DFT results

PtZn<sub>2</sub> (P-3m1)
functional: HSE06 hybrid DFT
wavenumber of the lowest-lying optical phonon at the Brillouin zone centre (negative if imaginary): 85.01 cm^-1

ordered Zn<sub>0.75</sub>Cd<sub>0.25</sub>Sn<sub>2</sub> (Pm-3m)
functional: r²SCAN+SOC
ΔE<sub>f</sub>: 0.16 eV atom⁻¹

Li2Nb2Se3S (P3m1)
functional: DFT (PBEsol)
elastic stiffness coefficient c<sub>13</sub>: 38.76 GPa
elastic stiffness coefficient c<sub>33</sub>: 114.5 GPa
elastic stiffness coefficient c<sub>44</sub>: 47.94 GPa
Poisson's ratio ν<sub>H</sub> in the Hill approximation: 0.216
polycrystalline longitudinal elastic wave velocity v<sub>l</sub>: 5.094 km/s
transverse acoustic velocity v<sub>T</sub> in polycrystalline form: 3.066 km/s

fergusonite LuNbO<sub>4</sub> (C2/c), uniaxial strain ε = +0.8% along [100]
functional: r2SCAN meta-GGA
total (electronic + ionic) dielectric constant: 20.2
lab value: unstrained LuNbO4 (C2/c): static permittivity = 17.4 (ceramic, microwave frequency (GHz))

Sc<sub>2</sub>Se<sub>2</sub>Te (Immm)
functional: r2SCAN meta-GGA
hole effective mass (harmonic mean over directions): 0.256 m₀

KGaSiS<sub>4</sub> (I-4)
functional: DFT-LDA
elastic stiffness coefficient c<sub>13</sub>: 18.20 GPa
elastic stiffness coefficient c<sub>33</sub>: 38.33 GPa
elastic stiffness coefficient c<sub>44</sub>: 12.87 GPa
Poisson's ratio ν<sub>H</sub> in the Hill approximation: 0.264
polycrystalline longitudinal elastic wave velocity v<sub>l</sub>: 4.327 km/s
transverse acoustic velocity v<sub>T</sub> in polycrystalline form: 2.452 km/s

Fr<sub>2</sub>CuCl<sub>5</sub> (P4/mmm)
functional: HSE06 hybrid DFT
average volume per atom: 35.4 Å³/atom

Ti<sub>3</sub>Mo<sub>2</sub>Pt (P4/mmm), at p = 6 GPa
functional: PET-OMat-S (machine-learned potential)
wavenumber of the lowest-lying optical phonon at the Brillouin zone centre (negative if imaginary): 65.15 cm^-1

HfSnO<sub>4</sub> (Cmmm), at p = 6 GPa
functional: r2SCAN meta-GGA
average volume per atom: 12.0 Å³/atom

HfTi<sub>2</sub>N<sub>2</sub> (Immm), at p = 2.5 GPa
functional: HSE06 hybrid DFT
remark: without LO-TO splitting
ω<sub>max</sub>(Γ): 640 cm^-1

Al3NP2 (P3m1), -2% biaxial strain in the (0001) plane
functional: B3PW91
calculated smallest valence-to-conduction band gap at the same k-point: 1.193 eV

Pd<sub>3</sub>AgCu<sub>2</sub> (P-3m1), [11-20]–[0001] shear strain: +2.4%
functional: r²SCAN+SOC
density of states within about 0.2 eV of the Fermi energy: 0.449 states/eV per atom

CdZn<sub>2</sub>S<sub>2</sub>Se (P3m1)
functional: DFT (PBEsol)
calculated VBM–CBM gap: 1.13 eV

PoSe2 (P-1)
functional: DFT-LDA
average volume per atom: 27.0 Å³/atom

InTaO<sub>4</sub> (Cmmm), uniaxial strain ε = +2% along [100]
functional: HLE17
calculated smallest valence-to-conduction band gap at the same k-point: 2.538 eV

ordered Mg<sub>0.5</sub>Zn<sub>0.5</sub>O (P3m1), +1% equibiaxial strain in (0001)
functional: DFT-LDA
average volume per atom: 11.6 Å³/atom

Zr<sub>2</sub>AgCu (P4mm)
functional: EAM (force field)
wavenumber of the lowest-lying optical phonon at the Brillouin zone centre (negative if imaginary): 112.6 cm^-1

SrZn2TeO6 (R-3)
functional: HSE06 hybrid DFT
elastic stiffness coefficient c<sub>33</sub>: 126.7 GPa
elastic stiffness coefficient c<sub>44</sub>: 34.17 GPa
Poisson's ratio ν<sub>H</sub> in the Hill approximation: 0.303
polycrystalline longitudinal elastic wave velocity v<sub>l</sub>: 5.579 km/s
transverse acoustic velocity v<sub>T</sub> in polycrystalline form: 2.963 km/s
elastic Debye temperature θ<sub>D</sub>: 411.4 K

SrCa<sub>5</sub>Te<sub>6</sub> (C2/m)
functional: DFT (PBEsol)
wavenumber of the lowest-lying optical phonon at the Brillouin zone centre (negative if imaginary): 66.79 cm^-1
ε<sub>∞</sub> (isotropic average): 6.755
isotropically averaged refractive index n(λ → ∞): 2.599

Lu2PdAg (P4/mmm)
functional: HSE06 hybrid DFT
remark: without LO-TO splitting
ω<sub>max</sub>(Γ): 122 cm^-1

SnInAsSe (P3m1)
functional: r²SCAN+D3(BJ)
hole effective mass (harmonic mean over directions): 0.197 m₀

Mo<sub>3</sub>Cu<sub>2</sub>Al<sub>3</sub> (P3m1)
functional: DFT (PBEsol)
room-temperature resistivity: 83.6 μΩ-cm

inverse Heusler Mn<sub>2</sub>RuSn (F-43m)
functional: DFT (PBEsol)
remark: doubtful
wavenumber of the lowest-lying optical phonon at the Brillouin zone centre (negative if imaginary): 204.6 cm^-1

LiAgHgSiSe3Te (P1)
functional: r2SCAN meta-GGA
hole effective mass (harmonic mean over directions): 0.863 m₀
highest phonon frequency at q = 0 for the cell used in the calculation: 413.2 cm^-1
ΔH<sub>mix</sub> relative to Ag<sub>2</sub>HgSiSe<sub>3</sub>Te (Cm) and Li<sub>2</sub>HgSiSe<sub>3</sub>Te (Cm): -1.679 meV per atom